Crystal, Symmetry, Functional, Result
monoclinic Ta2La5O12, C2/m, r²SCAN, stiffness coefficient c44 44.9 GPa; stiffness coefficient c55 57.3 GPa; stiffness coefficient c66 53.7 GPa; stiffness coefficient c15 5.0 GPa; stiffness coefficient c25 0.3 GPa; stiffness coefficient c35 4.3 GPa
C10H8Br2CuN2, C2/c, r²SCAN+rVV10, stiffness coefficient c11 17.9 GPa; stiffness coefficient c12 6.4 GPa; stiffness coefficient c13 17.4 GPa; stiffness coefficient c22 52.7 GPa; stiffness coefficient c23 5.2 GPa; stiffness coefficient c33 24.7 GPa